compound, space group, system, method, remark, result, expt.
NbVO5, Pnma, -, optB88-vdW, doubtful: it includes the strain energy of another functional's geometry, heat of formation -2.79 eV per atom, -
Pb2Ge8SeS3Te6, Cm, -, PET-OMAD-S (machine-learned potential), -, average volume per atom 25.0 Å3/atom, -
TaCo3, I4/mmm, -, r²SCAN, -, a-axis length 3.604 Å; c-axis lattice parameter 7.458 Å; density 12.26 g/cm^3; average nearest-neighbor distance ⟨d_NN⟩ 2.549 Å; closest atom–atom distance 2.549 Å, "TaCo3 (α, Cu3Au type, Pm-3m): density 12.25 g/cm³ (X-ray density, metastable phase, X-ray diffraction)"
RuPd8, I4/mmm, -, LDA, -, mean density of states in a window of roughly ±0.4 eV centred on E_F 1.636 states/eV per atom; DOS spin polarization near E_F 0.19 %; highest spin magnetic moment among all atomic sites 0.887 μB, -
Fe8Si (1 0 1) surface, I4/mmm, film thickness 6.2 Å, HSE06, doubtful: it includes the strain energy of another functional's geometry, surface energy 0.65 J/m^2, -
V2Ti2O7 (0 1 0) surface, P-1, film thickness 10.0 Å, HSE06, -, average nearest-neighbor distance ⟨d_NN⟩ 1.848 Å; film thickness (nucleus to nucleus) 9.347 Å; closest atom–atom distance 1.749 Å, -
CrFe3Ir4 (1 0 0) surface, I4/mmm, film thickness 3.7 Å, r²SCAN, doubtful: it includes the strain energy of another functional's geometry, surface energy 2.87 J/m^2, -
BaTiO3, C2/c, -, r²SCAN, -, calculated band gap 4.59 eV, "BaTiO3 (tetragonal, P4mm): band gap 3.3 eV"
Pt3SeTe5, P31m, "neutral Te-on-Pt antisite (Te_{Pt}), 27-atom host supercell", r²SCAN, -, mean radial displacement of the defect's first coordination shell (positive outward) 0.246 Å; maximum host-atom displacement 0.342 Å, -
YFe2GeP, I4mm, "As atom occupying a P lattice site (As_{P}), 1-in-5 replacement", r²SCAN, -, substitution energy 1.01 eV, -
rock-salt InN, Fm-3m, "As substituting for In, 1 in 16", r²SCAN, -, a-axis length 4.670 Å; mean dopant-site bond length (CN = 6) 2.361 Å; relative variation of the volume per atom 0.931 %, -
Ba4PtP, -, "(001) film, about 10 Å thick (on the ordered crystal's own axes), with Rh for the outermost Pt", HSE06, -, net magnetic moment μ 0.06 μB/atom, -